α-germanium telluride (space group R3m, #160), ε_biax = +2% in the (0001) plane
functional: GLLB-SC
electron effective mass m*: 0.29 m₀

vacancy-ordered double perovskite cesium hexachlorostannate, under 4.5 GPa pressure
functional: DFT (PBEsol)
electron effective mass m*: 0.37 m₀

zinc-blende beryllium telluride
functional: MS2
electron effective mass m*: 0.36 m₀

Li8TeS3 (space group Pm-3m, #221)
functional: DFT (PBEsol)
electron effective mass m*: 0.39 m₀

CaMg2Sb2 (space group P-3m1), at 1 GPa
functional: DFT (LDA)
electron effective mass m*: 0.29 m₀

NaTlSe2 (space group R-3m)
functional: r²SCAN+rVV10
electron effective mass m*: 0.32 m₀

B3Sb2As (space group Imm2, #44)
functional: DFT (LDA)
electron effective mass m*: 0.30 m₀

cubic strontium fluoride, ε_biax = +0.75% in the (110) plane
functional: WC
electron effective mass m*: 0.51 m₀

Li8Se3O (space group Pm-3m, #221)
functional: DFT (PBE)
electron effective mass m*: 0.42 m₀

zinc-blende gallium phosphide (space group F-43m, #216), under 1.5 GPa pressure
functional: RPBE
electron effective mass m*: 0.10 m₀
experimental value: GaP (zincblende, F-43m) at ambient pressure: electron mass 0.35 m_e (X minimum)

3C-SiC (space group F-43m)
functional: DFT (PBE)
electron effective mass m*: 0.29 m₀
experimental value: electron mass 0.31 m_e (zincblende)

rutile tin dioxide (space group P42/mnm, #136), ε_biax = +2.25% in the (001) plane
functional: DFT (LDA)
electron effective mass m*: 0.17 m₀
experimental value: unstrained SnO2 (P42/mnm): electron mass 0.3 m_e (density-of-states)

InGa2P2As (space group P3m1, #156)
functional: DFT (PBE)
electron effective mass m*: 0.04 m₀

rock-salt CsF (space group Fm-3m), at 2 GPa
functional: DFT (PBEsol)
electron effective mass m*: 0.57 m₀

InB3N4 (space group P-43m, #215), ε_biax = +1.5% in the (001) plane
functional: DFT (PBEsol)
electron effective mass m*: 1.03 m₀

Zn2HgSSe2 (space group I-4m2, #119)
functional: DFT (r2SCAN)
electron effective mass m*: 0.09 m₀

wurtzite ZnO (space group P63mc), -2.25% biaxial strain in the (0001) plane
functional: DFT (PBE)
electron effective mass m*: 0.14 m₀
experimental value: unstrained ZnO (wurtzite, P63mc): electron mass 0.27 m_e

rubidium iodide (space group Pm-3m, #221), with the lattice vectors of CsI
functional: DFT (r2SCAN)
electron effective mass m*: 0.32 m₀
experimental value: unstrained RbI (Fm-3m): electron mass 0.72 m_e (polaron mass, cyclotron resonance)

cubic BAs (space group F-43m), +2% biaxial strain in the (001) plane
functional: LDA (VWN)
electron effective mass m*: 0.31 m₀

AlB2N3 (space group I-4m2, #119), ε_biax = +1% in the (100) plane
functional: PBEsol+D3(BJ)
electron effective mass m*: 0.43 m₀

MgZnSe2 (space group P3m1, #156), under biaxial strain of -1.5% in the (0001) plane, other dimensions fixed
functional: DFT (PBEsol)
electron effective mass m*: 0.13 m₀

cubic rubidium sulfide, under biaxial strain of +1.6% in the (001) plane, other dimensions fixed
functional: MS2
electron effective mass m*: 0.37 m₀

MgGeO2 (space group R-3m)
functional: mBJ
electron effective mass m*: 0.59 m₀

GaBP2 (space group R3m, #160)
functional: r²SCAN+rVV10
electron effective mass m*: 0.31 m₀